With optB88-vdW//r2SCAN+rVV10, we obtain for trimethylaluminium adsorbed on SiOCH model surface of methylated a-SiO2 (2.8 Si-CH3/nm², 1.4 OH/nm²) (supercell area of 1.45 nm²) (remark: not checked against measurements; one patch of a glass that a learned potential made; the slab may have a lower form) an adsorption energy of the intact molecule, negative when bound of -1.03 eV.
With r2SCAN+rVV10, we obtain for H2O adsorbed on a full inhibitor layer of methoxytrimethylsilane (bound by SiMe3(OMe) → SiC4H11O* + ½ H2; 2.7 per nm²) on bare W(110) (1.48 nm² cell) (remark: this method missed its lab check on layers' densities and losses; some of the layer's molecules broke further as it was packed) an adsorption energy of the intact molecule, negative when bound of -0.50 eV.